| crystal | system | functional | remark | minimum adsorbate–surface Cl–Si distance [angstrom] | minimum adsorbate–surface O–Si distance [angstrom] | largest Mo-Cl bond length inside the adsorbate [angstrom] | r(Mo–O) within the adsorbate [angstrom] |
|---|---|---|---|---|---|---|---|
| MoOCl4 adsorbed on the I-precovered (5.6 nm⁻²), Si-terminated (112) surface of tetragonal MoSi2 | slab cell with a surface area of 1.24 nm² | rev-vdW-DF2 | the surface itself rearranges; the layer rearranges into a higher form than its reference, and a lower one may exist; the search may have missed a lower arrangement of the layer | 2.21 | 1.67 | 2.71 | 1.87 |